## Ag3SnTe4 in I-42m
PBEsol + SOC results
ρ$_a$(300 K): 61 μΩ·cm
resistivity parallel to c at room temperature: 64 μΩ·cm

## α-BaCaAlF$_7$, absolute temperature 300 K
DFT (r2SCAN) results
lattice thermal conductivity along the a axis: 1.6 W m-1 K-1
lattice thermal conductivity κ$_l$ in the b direction: 1.5 W m-1 K-1
lattice part of the thermal conductivity along c: 1.4 W m-1 K-1

## Sn$_2$SeS$_3$ in Pm
r²SCAN and r²SCAN+rVV10 results
electronic dielectric constant: 7.27
ionic part of the relative permittivity: 6.69
real part of the refractive index: 2.70
optical birefringence: 0.470
R (below E$_g$): 0.211
electronic polarizability: 23.2 Å³ per formula unit

## cubic barium difluoride in Fm$\bar{3}$m
DFT (r2SCAN) results
orientation-averaged linear CTE (100 K): 11.0 10⁻⁶/K
orientation-averaged linear CTE (200 K): 16.5 10⁻⁶/K
orientation-averaged linear CTE (300 K): 18.0 10⁻⁶/K
orientation-averaged linear CTE (400 K): 18.6 10⁻⁶/K
orientation-averaged linear CTE (500 K): 18.8 10⁻⁶/K
orientation-averaged linear CTE (700 K): 19.1 10⁻⁶/K